Formula & Symmetry & System & Method & Electron-phonon resistivity at 300 K [μΩ-cm] & expt. \\
\hline
orthorhombic Li-Al compound LiAl3 & Cmmm & constrained to the ZnAl3 lattice & GGA-PBEsol & 5.0 & - \\
LaSi2 & P6/mmm & - & GGA-PBEsol & 28.6 & LaSi2 (tetragonal, ThSi2 type, I41/amd): resistivity 273 μΩ cm \\